Computed values

L10 NiPt (P4/mmm), (110) surface, 7.6 Å film by vdW-DF-C09 → magnetization M 0.5 Bohr magnetons per atom
rhombohedral MnBi<sub>2</sub>Te<sub>4</sub> (R-3m, rhombohedral), sheet, thickness 1 layer by PBE+U → magnetization M 0.7 Bohr magnetons per atom